Formula; Space group; System; Method; Remark; Result
zincblende Si0.5Ge0.5; -; vanadium at an interstitial site, an ordered alloy, charge +1, spin 2, about Td symmetry, nucleus: Si with 4 Ge at 2.40 Å, 9.91 Å from the atom with the most spin, mean of 12 alike; PBEsol on HSE06 geometries; "the ground state is unsure; not a gapped ground state in this method; the isotropic part lacks core polarization"; "isotropic hyperfine constant a(²⁹Si) -0.66 MHz; anisotropic part b of the silicon-29 hyperfine interaction (where A∥ = a + 2b) -0.06 MHz"
a-Al2O3 surface, OH coverage 7.2 nm⁻²; -; reaction O-H* + InMe3 → O-InMe2* + CH4 (first ligand exchange), surface supercell of 1.11 nm²; RPBE//r2SCAN+rVV10; "r2SCAN+rVV10 missed its lab check on barriers; one patch of a glass that a learned potential made"; "activation energy from the adsorbed state 0.58 eV; ETS relative to separated reactants 0.43 eV; energy barrier of the reverse surface reaction, from adsorbed products 1.60 eV"
gas-phase oxidative addition MoHCp(CO)2 + H2O → MoH2Cp(OH)(CO)2; -; -; transition-state theory with Eckart tunneling on r2SCAN-D4//ωB97X-D3(BJ); "the same calculation in ωB97M-V missed its lab check on rates; may be far slower at low pressure"; "common logarithm of the high-pressure limiting rate coefficient in cm³ molecule⁻¹ s⁻¹ at 100 °C -15.3; common logarithm of the high-pressure limiting rate coefficient in cm³ molecule⁻¹ s⁻¹ at 200 °C -14.9; common logarithm of the high-pressure limiting rate coefficient in cm³ molecule⁻¹ s⁻¹ at 300 °C -14.7; common logarithm of the high-pressure limiting rate coefficient in cm³ molecule⁻¹ s⁻¹ at 400 °C -14.4"
an interstitial O2 molecule in amorphous In-Ga-Zn oxide (In:Ga:Zn = 4:2:3); -; -; HISS; "a learned potential made the glass; not checked against measurements, and a related check on crystals missed"; "standard deviation of the transition level ε(0/-2) over void-adjacent sites 0.27 eV; standard deviation of the transition level ε(0/-1) over void-adjacent sites 0.23 eV"
a-TiSi2O6; -; one CO molecule, min.-energy site, 1 cell, d(center–nearest atom) = 2.5 Å in pristine glass, min. contact d(C···Ti) = 2.41 Å; PBE0-D3(BJ) on r2SCAN+rVV10 geometries; "not checked against measurements; a learned potential made the glass; bonds of the glass change; counted from a lower form of the glass"; binding energy of the dissolved species in the host (free gas as zero, negative if bound) -0.34 eV
gas-phase protonolysis CoCl2 + (CH3)3CNH2 → Co((CH3)3CNH)Cl + HCl; -; -; ωB97X-D3(BJ); -; "298 K reaction entropy at 1 bar -5.0 J/(mol K); ΔZPVE from reactants to products -14.3 kJ/mol"
α-quartz silica; -; defect pair of a carbon dopant on an oxygen site and a tin dopant on a silicon site (CO–SnSi), energetically preferred configuration in each charge state; DD-r2SCAN; "the spin is unsure; its two charges lie on unlike sites or axes; not checked against measurements"; "(0/-) CTL above the VBM 5.82 eV; pressure coefficient of the (0/-1) transition level relative to the valence band maximum 18 meV/GPa; pressure coefficient of EC − ε(0/-1) 111 meV/GPa"
near-surface diffusion of N away from the bulk in Si/Ti-terminated Ti5Si3(0001); -; from the preferred subsurface site in the top 2.15 Å to the preferred adsorption site, at 2.1 N atoms per nm²; RPBE + harmonic transition-state theory on rescaled rev-vdW-DF2 geometries and vibrations; not checked against measurements; "decimal logarithm of the rate constant k in reciprocal seconds at 200 °C -7.9; decimal logarithm of the rate constant k in reciprocal seconds at 300 °C -4.2; decimal logarithm of the rate constant k in reciprocal seconds at 400 °C -1.6"
vacuum-separated Hf0.5Zr0.5O2 (101) slab containing 6 cation planes and constructed from the tetragonal structure (space group P42/nmc); -; indices relative to a 3.6 × 3.6 × 5.2 Å cell, Hf and Zr ordered in alternate planes, without passivation, 2 Sm_Hf and 1 O vacancy per 45 Å² cell, dopants in the slab's central layers; one-shot HSE06 on r2SCAN+rVV10 orbitals and geometries; "not checked against measurements; the doped film is only metastable; includes a rearrangement of a face"; solution energy of Sm taking up bixbyite Sm2O3 and giving off monoclinic HfO2 -0.226 eV per Sm
vacuum-separated Hf0.5Zr0.5O2 (101) slab containing 6 cation planes and constructed from the tetragonal structure (space group P42/nmc); -; indexed on a 3.6 × 3.6 × 5.2 Å cell, Hf and Zr in alternate planes, bare, doped with 1 Ce for Hf per 45 Å² cell, dopants in the second cation layer; PBEsol on r2SCAN+rVV10 geometries; the same calculation in r2SCAN+rVV10 missed its lab check; E_seg(Ce) vs. slab center, negative means segregation is favored 0.020 eV per Ce
bare TiSi2 (001) substrate (C54 phase); -; "surface Si atom (bonded to 4 Ti and Si, and to Zr of the adsorbate; 0.1 Å below the adsorbate-free surface's top heavy atom) beside intact adsorbed ZrCp(NMe2)3, surface concentration Γ = 0.64 nm⁻²"; RPBE ΔSCF on r2SCAN+rVV10 geometries; "its lab check passed, but had no case like this; the thin slab distorts; the surface is metastable, as it has a lower form; at best metastable, as a reacted form is lower"; "Si 2p3/2 core-level binding energy relative to EF (calibrated against one experimental peak) 98.97 eV; silicon 2p3/2 core-electron binding energy shift (ΔCEBE) from the same level in the substrate -0.11 eV"
amorphous In2O3; -; "O atom (bonded to 3 In; to 4 In without the defect; 3.37 Å from the defect) at an O vacancy (charge 0; the missing O was bonded to 4 In; nearest metals In at 2.0 Å, In at 2.2 Å, In at 2.5 Å, In at 2.5 Å and In at 3.4 Å)"; LAK on r2SCAN geometries; "such values missed their lab check; a learned potential made the glass; it may ionize in a larger cell"; nuclear quadrupole coupling constant C_Q of ¹⁷O 4.85 MHz
molybdenum (Mo); Im-3m, No. 229; titanium atoms randomly occupying molybdenum lattice sites, c = 25.0/100 per lattice site; LDA on PBEsol geometries; -; density of states at the Fermi level 0.73 states/(eV atom)
Si2H6 adsorbed on fluorinated β-Ga2O3(010), with 2.9 terminal F and 8.7 bridging F per nm²; -; coverage 0.73 per nm², reacted: split into SiH2F (with F from the surface, on O) and SiH4 (unbound), 1 Si-H and 1 Si-Si bonds opened and 1 Si-H bond formed; ωB97M-V//r2SCAN+rVV10; "not checked against measurements; the surface is metastable, as it has a lower form; other products may be lower"; reactive adsorption energy from the gas (negative if exothermic) -1.23 eV
Ru(0001) with 1 ML of H in fcc sites; -; "surface Ru atom (bonded to 3 H and 9 Ru, and to Si of the adsorbate; 0.2 Å above the adsorbate-free surface's top heavy atom) beside intact adsorbed SiCl2, surface concentration Γ = 0.99 nm⁻²"; r2SCAN+rVV10; a bond of the surface opens; "smallest bonded Ru–H distance 1.68 angstrom; distance from Ru to its farthest bonded H neighbor 1.84 angstrom; smallest bond length d(Ru–Ru) 2.69 angstrom; longest Ru–Ru bond 2.78 angstrom; ruthenium–silicon bond distance to the adsorbate 2.49 angstrom"
a-HfO2 (6.7 F/nm²); -; "surface Hf atom (bonded to 5 O and F, and to F of the adsorbate; 3.2 Å below the adsorbate-free surface's top heavy atom) beside reacted F2 (split into 2 × F (on Hf)), surface concentration Γ = 0.84 nm⁻²"; PBEsol ΔSCF on r2SCAN+rVV10 geometries; "its lab check passed, but had no case like this; one small patch, and a learned potential made the glass; the surface is metastable, as it has a lower form; its calibration, in a metal, may not carry over; other products may be lower; less sure for a transition metal in a compound"; EB(Hf 4f7/2) (adsorbate-free surface E_vac = 0, calibrated to one experimental line) 21.87 eV
clean Ir(111) surface; -; "band of the rock of CH3 bonded to C (the 3rd highest in wavenumber of 3 such; 4 modes per cell) at the reacting site after the step ZnEt2 → ZnEt* + Et*, simulation cell of 1.0 nm²"; GGA-PBEsol; "not checked against measurements; the product may have lower forms"; IR intensity per cell with the field normal to the surface 1.8 km/mol
isolated TiO2(101) slab of 6 cation layers cleaved from bulk anatase (I41/amd); -; p(2×1), clean surfaces, 2 substitutional Nd at Ti sites with 1 O vacancy per 39 Å² cell, dopants in the surface cation layer; one-shot HSE06 on r2SCAN+rVV10 orbitals and geometries; "not checked against measurements; the k-mesh can miss a band edge; 4f levels left out"; "ionisation energy at the face closer to the dopants 6.63 eV; ionization energy at the surface far from the dopants 8.39 eV"
a single Hf adatom on bare θ-TaN(0001), ending in Ta; -; -; transition-state theory on r2SCAN+rVV10 with rev-vdW-DF2's prefactor; "this method missed its lab check on barriers; the slab's magnetism may be an artefact"; "hopping rate per path in the easiest direction at 25 °C 2.8e+07 s⁻¹; hopping rate per path in the easiest direction at 100 °C 2.6e+08 s⁻¹; hopping rate per path in the easiest direction at 250 °C 3.2e+09 s⁻¹; hopping rate per path in the easiest direction at 400 °C 1.3e+10 s⁻¹"
bare β-Si3N4(0001); -; "C atom (in C5HF6O2; bonded to 3 F and C; one of 2 alike) of reacted hexafluoroacetylacetone (enol) (split into C5HF6O2 (on N and Si) and H (on N)), coverage 0.67 per nm²"; HSE06 ΔSCF on r2SCAN+rVV10 geometries; "its lab check passed, but had no case like this; the surface is metastable, as it has a lower form; other products may be lower"; EB(C 1s) (adsorbate-free surface E_vac = 0, calibrated to one experimental line) 297.36 eV
IGZO (InGaZnO4); P2/m, No. 10; defect pair of a nitrogen dopant on an oxygen site and a vacant zinc site (NO–VZn), cation-ordered structure, O site coordinated by 2 Ga + 2 Zn (mean distance 1.99 Å), total magnetic moment 2 μB for q = +1 and 1 μB for q = 0; DD-r2SCAN; "one charge is never the lowest (negative U); from an extrapolated curve; such barriers missed their lab check, and real ones can be far lower"; ΔEb for hole capture, q = 0 (classical, from potential energy curves along the configuration coordinate) 0.50 eV
product complex of the gas-phase protolysis Ir(hfac)(CO)2 + CH3OH → Ir(CH3O)(CO)2 + Hhfac; -; "singlet; Hhfac: hexafluoroacetylacetone (enol), hfac: hexafluoroacetylacetonate"; PBE0-D3(BJ)//ωB97X-D3(BJ); not checked against measurements; relative enthalpy at 298 K (vs. separated reactants) 74.0 kJ/mol
an intermediate of the gas-phase ligand exchange Rh(acac)(cod) + SiH2Cl2 → RhH(cod) + SiHCl2OC(CH3)(CHC(CH3)(O)); -; "singlet, whose only reacting bonds are the old Rh-O and the new Rh-H, off the path; acac: acetylacetonate, cod: 1,5-cyclooctadiene"; ωB97M-V//ωB97X-D3(BJ); not checked against measurements; relative enthalpy at 298 K (vs. separated reactants) -28.1 kJ/mol
P21/c monoclinic phase of Hf0.5Zr0.5O2 with Mg dopants at 6.25% of cation sites and charge-neutralizing O vacancies at 3.12% of sites; -; lattice-matched to the polar phase's (001) plane under -2% biaxial strain, own minimum-energy orientation, cation disorder from a single Hf15Zr15Mg2O62 SQS; r2SCAN+rVV10; not checked against measurements; energy relative to the polar o-phase (Pca2_1) film -29.1 meV per formula unit
metathesis reaction SnHCl3 + BH3 → SnH2Cl2 + BH2Cl in the gas phase; -; -; ωB97M-V//ωB97X-D3(BJ); not checked against measurements; ΔH‡(298 K) relative to separated reactants on the singlet surface 1.7 kJ/mol
CH3NCH2 adsorbed on the Al/Cu-terminated (101) surface of θ-CuAl2; -; -; rev-vdW-DF2; this method missed its lab check; "binding energy to the surface (negative if bound) -1.58 eV; formation energy taking CH4(g), NH3(g) and H2(g) as reference states 1.52 eV"
monoclinic (P21/c) ZrO2 with S on 1.56% of the anion sites; -; no external stress, supercell composition Zr32O63S; r²SCAN; not checked against measurements; direction-averaged optical permittivity 4.99
reaction NiCp2* → Ni(Cp)* + (Cp)* on Ni/Si-terminated NiSi(111) precovered with 5.2 Cl per nm²; -; A = 1.54 nm²; harmonic transition-state theory on r2SCAN+rVV10//rev-vdW-DF2; "the same calculation in rev-vdW-DF2 missed its lab check on clean surfaces' barriers; the layer rearranges into a higher form than its reference, and a lower one may exist; the search may have missed a lower arrangement of the layer; DFT didn't follow the whole path; may be too fast, as any rise to the separated fragments isn't counted"; "log10(kf/s⁻¹) at 200 °C -4.1; log10(kf/s⁻¹) at 300 °C -1.2; log10(kf/s⁻¹) at 400 °C 0.9"
gaseous CrCp(OH); -; name: (cyclopentadienyl)(hydroxo)chromium; binary-encounter-Bethe (BEB) theory on G0W0 levels//ωB97X-D3(BJ); not checked against measurements; "peak value of the total electron ionisation cross-section Q_ion 18.1 Å²; electron kinetic energy at the ionisation cross-section peak (E_peak) 78 eV"
amorphous In-Ga-Zn-O (In:Ga:Zn = 1:4:1); -; "Ga atom (neighbours O at 1.87, 1.89 and 1.91 Å; nearest metal Zn at 3.00 Å; 3.12 Å from the defect) with the most spin in its sphere at an O vacancy holding one H (charge 0; as H on metal; the missing O was bonded to 3 Ga; nearest metals Ga at 1.8 Å, Ga at 2.1 Å, Ga at 2.3 Å, Zn at 2.8 Å and Ga at 3.1 Å)"; LAK on r2SCAN geometries; "a learned potential made the glass; this form is never the stable one in HSE06"; "s-orbital spin population in the atom's PAW sphere 0.222 electrons; p component of the local spin magnetization in the PAW sphere 0.133 electrons; d component of the site-projected spin magnetisation (PAW sphere) -0.007 electrons"
isolated Sn adatom at a close-packed step edge of Nb(110); -; -; transition-state theory on RPBE with PBEsol's prefactor; "the same calculation in r2SCAN+rVV10 missed its lab check on barriers; the slab's magnetism may be an artefact; the prefactor is assumed, and may be tenfold off"; "rate constant k(25 °C) per path for descent of the step by the exchange mechanism 780 s⁻¹; rate constant k(100 °C) per path for descent of the step by the exchange mechanism 57000 s⁻¹; rate constant k(250 °C) per path for descent of the step by the exchange mechanism 7.5e+06 s⁻¹; rate constant k(400 °C) per path for descent of the step by the exchange mechanism 1.1e+08 s⁻¹"
a-Na2Si2O5; -; reaction Na-O + H2 → Na-H + H-O of one molecule with one Na-O bond, at one 2.41 Å bond picked for a low transition state, with the attacked Na bonded to 4 O, and the leaving O to 1 Si and 4 Na at angles of 76°, 89°, 112° and 137° to the bond, before the molecule comes; r2SCAN+rVV10; a learned potential made the glass; "Bader charge on the attacked Na atom 0.88 e; Bader effective charge of the departing O atom -1.63 e"